[PET-OMat-S (machine-learned potential)] AlGaBAs3 (P3m1): volume = 20.4 Å³ per atom